Task: estimate the PBEsol on r2SCAN+rVV10 geometries result for an unsupported 6-cation-layer slab model of the rutile (P42/mnm) TiO$_2$ (100) surface (2×2 cell, with 1 × (O replaced by 2 F) on each face per 54 Å² cell) (remark: not checked against measurements; these methods wrongly put other TiO2 phases below rutile).
Answer: energy relative to the bulk rutile (P42/mnm) phase and free HF and H2O at 0 K 111.8 meV per cation